Calculated properties

a-SiC:H (42 at.% H, Si40C44H60), reaction Si-H + NH3 → Si-NH2 + H2 of one molecule with one Si-H bond, at one 1.5 Å Si–H bond selected for a low product energy, attacked Si coordinated by 1 H and 3 C, leaving H by 1 Si; r2SCAN on r2SCAN+rVV10 geometries (remark: barely checked against measurements; the glass is a bond-switching model; other bonds change too; probably about 0.2 eV too low, to judge by coupled cluster on molecules); transition-state energy (relative to the free gas and the empty glass) 1.96 eV
SiC adsorbed on Mo(321); optB88-vdW//rev-vdW-DF2 (remark: the same calculation in rev-vdW-DF2 missed its lab check); formation energy (against CH4(g), SiH4(g) and H2(g)) -0.60 eV
the reaction cyclo[CCCHCHCHCH]* → CCHCHCHCHC* on Ru(10-15); harmonic transition-state theory on optB88-vdW//rev-vdW-DF2 (remark: the same calculation in rev-vdW-DF2 missed its lab check on barriers); log10 of the forward rate constant in s⁻¹ (200 °C) 7.2; log10 of the forward rate constant in s⁻¹ (300 °C) 8.3; log10 of the forward rate constant in s⁻¹ (400 °C) 9.1; log10 of the backward rate constant in s⁻¹ (300 °C) 2.2
clean (110) surface of InP, etch step *In + *PH2 + HCl(g) → *In-Cl + PH3(g) (HCl turning PH2 into PH3; once the site has reacted with 2 HCl), surface area of 1.47 nm² per cell; HSE06-D3(BJ)//r2SCAN+rVV10 (remark: not checked against measurements; a higher saddle may lie on the way; the barrier may be largely the molecule's release from another site; the reference surface relaxed to a lower form); activation barrier (from the adsorbed state) 0.71 eV; transition-state energy (relative to the separated reactants) -0.03 eV; reverse barrier (from the adsorbed products) 0.35 eV
gas-phase dissociative ionization e⁻ + YMe2(OH) → YMe2⁺ + OH + 2 e⁻; r2SCAN-D4//ωB97X-D3(BJ) (remark: not checked against measurements); thermochemical threshold energy at 0 K 10.94 eV
gaseous Ni(OH)(acac)⁺, doublet, cation of: (acetylacetonato)(hydroxo)nickel; ωB97X-D3(BJ) (remark: a ground state's spin is unsure); zero-point energy 3.383 eV
gas-phase dissociative electron attachment e⁻ + GaMe(CF3) → GaMe + CF3⁻; r2SCAN-D4//ωB97X-D3(BJ) (remark: not checked against measurements); thermochemical threshold energy at 0 K -0.05 eV
alpha-quartz silica, oxygen-germanium pair (O_i–Ge_Si), spin-1 center in the +2 charge state, symmetry close to C1; r2SCAN on HSE06 geometries; net spin on all the Ge atoms 0.00 electrons; net spin on all the O atoms 1.98 electrons; net spin on all the Si atoms 0.02 electrons
B2 YRh; RPBE + Boltzmann transport with electron-phonon scattering (remark: the same calculation in r2SCAN missed its lab check; may not be converged); phonon-limited resistivity at 295 K 6.50 μΩ cm; electron mean free path at 295 K, as ρλ over the phonon-limited resistivity 23.6 nm
SiGe (F-43m) with 6.25% of the Ge atoms replaced by P (1.5×10²¹ cm⁻³), neutral dopants arranged periodically in an ordered alloy, fixed undoped r2SCAN cell, without spin-orbit interaction; HSE06 on r2SCAN geometries (remark: not checked against measurements); dopant scattering potential for electrons (rms matrix element times cell volume, between states 1.13 Å⁻¹ apart and 0.07 eV from the band edge) 14 eV Å³
Si (silicon), oxygen-oxygen pair (O_i–O_i), global-minimum configuration found for each charge state; DFT (r2SCAN); lowest principal value of the elastic dipole (positive if it expands the crystal) (charge 0) 4.4 eV; middle principal value of the elastic dipole (positive if it expands the crystal) (charge 0) 11.9 eV; highest principal value of the elastic dipole (positive if it expands the crystal) (charge 0) 19.5 eV
Ti self-diffusion along the (10-12)[1-210] symmetric tilt grain boundary in hcp Ti; RPBE (remark: the same calculation in r2SCAN missed its lab check); formation energy of the Ti self-interstitial 1.70 eV
vacuum-separated Hf0.5Zr0.5O2 (011) slab containing 8 cation planes and constructed from the non-centrosymmetric orthorhombic structure (space group Pca2_1), polar axis along c, alternating Hf and Zr planes, 1 NH2⁻ adsorbed on the positive surface and 1 H⁺ on the negative surface per 37 Å² cell; r2SCAN+rVV10 (remark: not checked against measurements); spacing between cation layers 7 and 8 (counted from the polarization's positive face) 1.609 Å
gaseous ZrEtCl2⁻, singlet, rearranged, anion of: dichloro(ethyl)zirconium; ωB97M-V//ωB97X-D3(BJ) (remark: a ground state's spin is unsure); electronic energy of the triplet relative to the singlet 0.13 eV
interstitial Al atom in borosilicate glass with a B:Si ratio of 4:15, charge state q = 0, arithmetic mean over cells; DFT (r2SCAN) (remark: not checked against measurements; the glass is a bond-switching model; a lower path may be missing); barrier to migrate 10 Å from its lowest site 2.26 eV
rutile TiO2 with 2 Al_Ti and 1 V_O per 8-f.u. cell, lowest-energy configuration found, (101) film coherently strained to MoO2, space group P1; DFT-PBEsol (remark: not checked against measurements); strain energy relative to the stress-free cell 110.8 meV per formula unit; mean in-plane stress (positive if tensile) 10.5 GPa; strain imposed on the film's plane through the basal lattice constant (positive if tensile) 6.54 %; strain imposed on the film's plane through lattice constant c (positive if tensile) -5.91 %
silicon (space group Fd-3m) substitutionally doped with aluminum to 9.2×10²⁰ atoms/cm³ (1.85 atomic percent), periodically doped with neutral impurities, r2SCAN cell parameters from before doping, excluding SOC; LAK on r2SCAN geometries (remark: not checked against measurements); shift on doping of the lowest level into which the valence band edge splits -0.566 eV; spectral weight of the lowest level into which the valence band edge splits 12 %; shift on doping of the second-lowest level into which the valence band edge splits 0.178 eV; spectral weight of the second-lowest level into which the valence band edge splits 87 %
beta-Si3N4 (space group P63/m), Mg on Si's site next to a vacancy of N, on the N site with 3 Si neighbours at a mean 1.73 Å, net spin 1 μB at charge 0 and 0 μB at charge -1; hybrid DFT (HSE06) (remark: one charge is never the lowest (negative U); from an extrapolated curve; such values missed their lab check); relaxation energy (charge 0, from the geometry of charge -1) 1.34 eV; Huang Rhys factor (charge 0, from the geometry of charge -1) 36
the gas-phase ion-pair formation e⁻ + SiO(OH)2 → SiO(OH)⁺ + OH⁻ + e⁻; r2SCAN-D4//ωB97X-D3(BJ) (remark: not checked against measurements); thermochemical threshold energy at 0 K 12.85 eV
the gas-phase dissociative ionization e⁻ + Y(SiH3)Cl2 → YCl2 + SiH3⁺ + 2 e⁻; r2SCAN-D4//ωB97X-D3(BJ) (remark: not checked against measurements); thermochemical threshold energy at 0 K 10.64 eV
Si substituting for Sc at the Σ5 (210)[001] symmetric tilt grain boundary in L12 Al3Sc, substituting on the most open Sc site, one solute atom per 1.12 nm²; DFT (r2SCAN) (remark: not checked against measurements; the solute relaxes over 1 Å off that site); segregation energy from a substitutional site in bulk Al3Sc (negative if bound) -1.04 eV
bare NiSi(010), in the setting Pnma, whose b is the shortest axis, N atom (in C6H18N3Si; bonded to 2 C and Si; N-C 1.45 Å, N-Si 1.72 Å) of reacted SiH(NMe2)3 (split into C6H18N3Si (on Si) and H (on Ni)), coverage 0.89 per nm²; r2SCAN on r2SCAN+rVV10 geometries (remark: the thin slab distorts; the surface is metastable, as it has a lower form; other products may be lower; the hole is probably overscreened in this small cell); Bader charge of N (with the core hole, counting its charge) -1.32 e; adsorbate's gain of Bader electrons with the core hole (which overstates the charge transfer) 0.63
CO2 adsorbed on OH-terminated amorphous InGaZnO4 (6.9 OH nm⁻²), associative (non-dissociative) adsorption at 0.86 nm⁻²; r2SCAN+rVV10 (remark: not checked against measurements; one small patch, and a learned potential made the glass; the surface is metastable, as it has a lower form; at best metastable, as a reacted form is lower in r2SCAN+rVV10; a bond of the surface opens); adsorption energy (negative if bound) -0.86 eV
Ir (iridium) (space group Fm-3m), vacancy-mediated molybdenum diffusion, substitutional on the Ir site, paired with V_Ir; DFT (r2SCAN) (remark: not checked against measurements; a lower, disordered structure isn't counted); migration barrier (in all three dimensions) 2.86 eV; top of the highest hop in which the guest moves (above the lowest guest-vacancy pair) 2.86 eV; solute-vacancy binding energy (positive if they attract) -0.10 eV
free pair of neutral germanium and tin atoms, for the lowest-energy unrestricted determinant found; scalar-relativistic LDA (remark: unlike r2SCAN's); net number of unpaired spins (0.4 Å apart) 2; net number of unpaired spins (2 Å apart) 0.00
an isolated pair of neutral Kr and Zr atoms, lowest electronic state found, spin-unrestricted; scalar-relativistic Hartree-Fock (remark: unlike r2SCAN's); net number of unpaired spins (1.2 Å apart) 6; net number of unpaired spins (1.3 Å apart) 2; net number of unpaired spins (1.4 Å apart) 2; net number of unpaired spins (1.5 Å apart) 2; net number of unpaired spins (1.6 Å apart) 2
the aqueous cleavage of the Ge-Si bond of Ge(OH)2F-SiH3 (a cluster model of SiGe) by HF, 3 further explicit waters, etchant at 1 mol/L, associative path; LC-ωPBE-D3(BJ)/SMD//B3LYP-D4 (remark: this method missed its lab check; the change with temperature is unreliable; ωB97M-V's barriers for Ge and SiGe are far above those from measured etch rates); log10 of the Eyring rate per bond in s⁻¹ (80 °C, 1 mol/L of etchant) -17.6
Nb-on-W substitutional defect in suspended monolayer 2H-WSe2 subjected to 4% equibiaxial tension; rev-vdW-DF2 (remark: such values missed their lab check); transition level above valence band (+1/0) -0.26 eV; transition level below conduction band (+1/0) 1.35 eV; transition level relative to the vacuum level (+1/0) -5.68 eV; transition level above valence band (0/-1) 0.44 eV; transition level below conduction band (0/-1) 0.65 eV; transition level relative to the vacuum level (0/-1) -4.98 eV
gaseous MoCl5(OH), name: pentachloro(hydroxo)molybdenum; ωB97M-V//ωB97X-D3(BJ) (remark: not checked against measurements); vertical ionization energy 10.84 eV; adiabatic ionization energy (the cation is rearranged) 8.73 eV
decomposition of chemisorbed or physisorbed AlH(CH3)Cl to surface-bound Al(CH3)Cl and H on Al/Ir-terminated IrAl(110); rev-vdW-DF2 (remark: this method missed its lab check; no saddle was found on the path); energy of the proposed path's top relative to the gas-phase reactant -2.85 eV
AlN (aluminum nitride), interstitial hydrogen (H_i), charge state -1; hybrid DFT (HSE06); on-site force constant of H (softest direction) 6.7 eV/Å²; on-site force constant of H (intermediate direction) 10.3 eV/Å²; on-site force constant of H (stiffest direction) 10.3 eV/Å²
gaseous LiH, name: lithium hydride; ωB97M-V//ωB97X-D3(BJ) (remark: more diffuse functions might bind the anion more); adiabatic electron affinity 0.13 eV